DFT results

[PBEsol] RuNbO4 in P-421m: B0 = 272 GPa
[MACE-MPA-0 (machine-learned potential)] Sc2ZrNi4Si4 in Immm: B0 = 145 GPa
[PET-OMAD-S (machine-learned potential)] hexagonal Mg3Zr4 in P6_3/m: B0 = 67 GPa
[PET-OMat-S (machine-learned potential)] monoclinic NaLa2TlSe2S2 in P2/m: B0 = 36 GPa
[HSE06] cubic MgSc3S in Pm-3m: B0 = 74 GPa
[PET-OMat-S (machine-learned potential)] orthorhombic PtPd5Cu6 in Cmmm: B0 = 155 GPa
[PET-MAD-S 1.6 (machine-learned potential)] tetragonal K2NaCdF6 in I4/m: B0 = 43 GPa
[PBEsol] LaCoBC in P4/nmm: B0 = 139 GPa
[SevenNet-l3i5 (machine-learned potential)] HfPt3Pd4 in Immm: B0 = 207 GPa
[HSE03] Ti2HfCN2 in P-3m1: B0 = 282 GPa
[EAM (force field)] tetragonal Au6Cu in I4/mmm (remark: doubtful: the cells may differ in a second way, such as a distortion that only some of them made, so their differences needn't come from the stated change): B0 = 157 GPa
[PET-MAD-S 1.6 (machine-learned potential)] monoclinic ordered K0.5Rb1.5NaIrBr6 in Cm: B0 = 11 GPa
[HSE06] cubic CuNi5Se8 in F-43m: B0 = 98 GPa
[PET-OMAD-S (machine-learned potential)] trigonal AgAl5 in P-3m1: B0 = 87 GPa
[PET-OMat-S (machine-learned potential)] tetragonal Ru6RhAl7 in P4/mmm: B0 = 194 GPa
[PET-OMat-S (machine-learned potential)] Rb2LiCoCl6 in P-3m1: B0 = 10 GPa